- CuAlSeS [I212121]: r2SCAN meta-GGA m_e* along c 0.25 mₑ, electron mass parallel to the b-axis 0.25 mₑ, electron effective mass along a 0.25 mₑ
- RbDy(SeO4)2 [P-3]: r2SCAN meta-GGA ab-plane effective electron mass 0.59 mₑ, m_e* along c 0.68 mₑ